According to r2SCAN+rVV10, K2NpI6 [R-3] has a computed monolayer band gap of 1.50 eV and a computed SOC-included band gap E_g of the monolayer of 1.37 eV.

According to HSE06 hybrid DFT, rhombohedral TcCl3 (technetium trichloride) [R-3m] has a computed monolayer band gap of 2.00 eV.